orthorhombic palladium dioxide (PdO2) (space group Pnnm) / r2SCAN+rVV10 / shear modulus: 93 GPa / Young's modulus: 243 GPa
tetragonal tricopper silicide (Cu3Si) (space group I4/mmm) / GGA-PBEsol / volume: 11.5 Å³/atom
tetragonal MgBeC (space group P4/nmm) / r2SCAN+rVV10 / shear modulus: 121 GPa / Young's modulus: 284 GPa
BaPt2B2 (space group I4/mmm), (100) surface / LDA / surface energy: 1.09 J/m2
monoclinic CuZnTa2O7 (space group Pc) / r2SCAN+U / formation energy: -2.48 eV/atom
orthorhombic tin(II) selenide (space group Pnma), (100) slab / r²SCAN / surface energy: 0.14 J/m2
monoclinic Hg3Be4Te7 (space group C2) / r²SCAN / bulk modulus: 50 GPa
1T-zirconium ditelluride / r2SCAN+D4, for the best-conducting or the mean polarisation / photon energy at which transitions between bands give an ε2 of 1 for the best-conducting or the mean polarisation: 0.65 eV
GeTe2 (space group I-42d) / HSE06 with spin-orbit coupling where it matters, over all directions / mean electron effective mass: 0.44 m_e
CaV4O11 (space group C2/m) / r²SCAN / shear modulus: 23 GPa / Young's modulus: 56 GPa
LuPd2Ag2 (space group C2/m) / r²SCAN / volume: 17.6 Å³/atom
Zn2Be11S12 (space group C2), temperature: 300 / Boltzmann equation in r2SCAN / mean lattice thermal conductivity at 300 K by the Boltzmann equation in r2SCAN: 22.44 W/(m K) / lattice thermal conductivity in r2SCAN at 300 K in the worst direction: 4.37 W/(m K) / ratio of the lattice thermal conductivity in r2SCAN at 300 K in the best direction to that in the worst: 7.3 / mean width of the phonons, as a share of their frequency, in r2SCAN at 300 K: 0.7 % / share of the lattice thermal conductivity that is tunnelling between modes at 300 K by the Boltzmann equation in r2SCAN: 2.76 %
Ti3Ta2V4WO20 (space group Cmm2) / r2SCAN+U / density: 6.23 g/cm³ / energy above competing phases: 8 meV/atom
(NO)(PF6) (space group P1) / the Bethe-Salpeter equation for an X-ray absorption spectrum (on r2SCAN's bands) / cross-section at the first peak of the O K edge by the Bethe-Salpeter equation: 9.92 Mb
orthorhombic Sc3O4 (space group Cmmm) / r²SCAN / net magnetic moment: 0.00 μB/atom
Si2TeS (space group Cc), temperature: 900, bands: hse06, carriers: holes, doping: 19 / strained cells' levels (r2SCAN, without spin-orbit coupling) / holes' deformation potential: 2.0 eV
cubic V6IrSi (space group F4132) / Eliashberg theory (on r2SCAN's linear response, with PBEsol's spin-orbit correction) / Sommerfeld coefficient γ in r2SCAN, with any correction for spin-orbit coupling: 24.45 mJ/(mol K²) / superconducting temperature by anisotropic Eliashberg theory in r2SCAN, with any correction for spin-orbit coupling: 2.5 K / electron-phonon coupling λ: 0.52 / superconducting temperature by isotropic Eliashberg theory: 2.5 K / spread of the superconducting gap over the Fermi surface in r2SCAN, with any correction for spin-orbit coupling: 16 % / London penetration depth without defects in r2SCAN, with any correction for spin-orbit coupling: 99 nm
Be5Te4S (space group I-4) / r²SCAN / formation energy: -0.57 eV/atom
Pb3WN4 (space group I-43m), (110) surface / r²SCAN (remark: perhaps lowered by a distortion) / surface energy: 0.36 J/m2
PrBiO3 (space group R3c) / a model fitted to full electron-phonon transport (PBEsol, on bands fitted to HSE06's) / best power factor with electrons, as a mean over directions, by a model fitted to full matrix elements: 6.3 μW/(cm K²)
YOF (space group P2/c), (010) surface / r²SCAN / surface energy: 1.07 J/m2
cubic In3SnO6 (space group Ia-3) / r2SCAN+rVV10 / contrast of the reflectance between polarisations at 633 nm: 0 points / mean ε2 of the transitions between bands from 800 to 2500 nm: 1.7 / mean absorption of a small sphere in water from 700 to 1350 nm: 40.7 μm² per μm³ / mean absorption of a small sphere in water from 400 to 700 nm: 2.8 μm² per μm³
trigonal Mg2CdO3 (space group P-3m1), temperature: 300 / HSE06 / lattice thermal conductivity in its best direction at 300 K by the Boltzmann equation in HSE06: 10.78 W/(m K) / mean lattice thermal conductivity with one isotope of each element at 300 K by the Boltzmann equation in HSE06: 9.85 W/(m K) / share of the heat-carrying phonons' scattering that is by four-phonon collisions at 300 K by the Boltzmann equation in HSE06: 7.7 % / free path beyond which half of the heat is carried at 300 K by the Boltzmann equation in HSE06: 13.7 nm / lattice thermal conductivity along a at 300 K by the Boltzmann equation in HSE06: 10.78 W/(m K) / lattice thermal conductivity along b at 300 K by the Boltzmann equation in HSE06: 10.78 W/(m K)
cubic Sc4C3 (space group I-43d) / PBEsol, with HSE06's band energies / acoustic phonons' share of the holes' resistance, to the nearest 5%: 5 % / momentum relaxation time of holes: 100 fs / hole mobility from full matrix elements, along the best axis: 760 cm²/(V s) / size of the Seebeck coefficient with 10¹⁸ holes per cm³, by that model: 350 μV/K / holes' density-of-states mass on HSE06's bands: 0.45 mₑ / weighted hole mobility, the mobility times the density-of-states mass to the power 3/2: 230 cm²/(V s)